Computed values

Formula & Symmetry & Case & Method & Remark & Result & expt. \\
\hline
Zn2Cu4Y & I4/mmm & - & GAM & - & volume per atom 16 Å3/atom & - \\
Zn4SeTe3 & Amm2 & - & AM05 & - & electron band mass 0.09 m0 & - \\
AuCuBa2 & P63/mmc & +1.5% uniaxial strain along [1-100], other dimensions held & GGA-PBEsol & without LO-TO splitting & highest Γ-point phonon frequency 142 cm-1 & - \\
Co5Ti & Cmmm & - & GGA-PBEsol & - & volume per atom 11 Å3/atom & - \\
Ag4Au & Immm & - & r2SCAN meta-GGA & without LO-TO splitting & highest Γ-point phonon frequency 152 cm-1 & - \\
V3C & Cmcm & - & GGA-PBEsol & - & Debye temperature from elastic constants 710.1 K & - \\
D019 SnFe3 & P63/mmc & +2.4% biaxial strain in the (0001) plane & HSE12s & doubtful: the cells may be in different spin or electronic states, so their differences needn't come from the stated change; without LO-TO splitting & highest Γ-point phonon frequency 249 cm-1 & - \\
Ca3N2 & C2/m & - & optB88-vdW & - & theoretical lowest direct bandgap 1.684 eV & Ca3N2 (α, anti-bixbyite, Ia-3): band gap 1.55 eV \\
FeNbO4 & Pnc2 & on the lattice of ScNbO4 & GGA-PBEsol & - & lowest optical phonon frequency at Γ (imaginary shown as negative) 78.33 cm-1 & - \\
PdSe2F & C2221 & +2% uniaxial strain along [100] & HSE06 hybrid DFT & - & theoretical band gap 0.0 eV & - \\
MoZrS4 & Pmmn & - & GFN1-xTB (tight binding) & doubtful: it relaxed to a cell whose proportions differ from the given one's by over 8%; without LO-TO splitting & highest Γ-point phonon frequency 339 cm-1 & - \\
TiIr6Rh & Fm-3m & - & HISS & doubtful & density of states N(E) averaged over approximately EF ± 0.2 eV 0.693 states/eV per atom & - \\
SrLiSi & P63/mmc & - & PET-OMat-S (machine-learned potential) & - & lowest optical phonon frequency at Γ (imaginary shown as negative) 92.64 cm-1 & - \\
ordered Mg0.8Zn0.2Se & R3m & - & GGA-PBEsol & - & volume per atom 25 Å3/atom & - \\
CsWBr6 & R-3m & +3% biaxial strain in the (0001) plane & DFT-LDA & - & lowest optical phonon frequency at Γ (imaginary shown as negative) -31.06 cm-1 & - \\
V2MoO8 & Cmm2 & -2.25% uniaxial strain along [010], other dimensions held & LAK & - & theoretical lowest direct bandgap 1.820 eV & - \\
Hf4SnPbAs6 & I-42m & - & PET-OMat-S (machine-learned potential) & - & G_VRH 50.11 GPa; isotropic Young's modulus in the Voigt–Reuss–Hill (VRH) scheme 129.0 GPa; elastic stiffness coefficient c11 225.3 GPa; elastic stiffness coefficient c12 22.18 GPa; elastic stiffness coefficient c13 57.84 GPa; elastic stiffness coefficient c33 184.2 GPa & - \\
PdNiSn4 & P4/mmm & - & r2SCAN meta-GGA & without LO-TO splitting & highest Γ-point phonon frequency 170 cm-1 & - \\
MgCN2 & R-3m & +2.25% biaxial strain in the (0001) plane & HSE06 hybrid DFT & - & theoretical lowest direct bandgap 5.710 eV; energy difference ΔE with respect to the unstrained lattice 5.558 meV/atom; average in-plane normal stress (+ tensile, − compressive) 3.732 GPa & - \\
Sn2Pb3Se5 & Immm & - & r2SCAN meta-GGA & - & volume per atom 29 Å3/atom & - \\
InMgCa & P4/nmm & at 3 GPa & r2SCAN meta-GGA & - & lowest optical phonon frequency at Γ (imaginary shown as negative) 77.82 cm-1 & - \\
In2AlZnSr2 & P1 & - & r²SCAN+D3(BJ) & - & volume per atom 26 Å3/atom & - \\
Mg2SeTe & P3m1 & at 1.5 GPa & r2SCAN meta-GGA & - & length of lattice vector a 4.344 angstrom; c-axis length 7.057 angstrom; density 3.675 g/cc; mean NN distance 2.603 angstrom; shortest bond length from Se to its first coordination sphere 2.547 angstrom; largest Se–ligand distance in the first coordination shell 2.601 angstrom & - \\
ScZr2Mg & I-4m2 & - & r2SCAN meta-GGA & - & formation energy from the elements 0.1 eV atom⁻¹ & - \\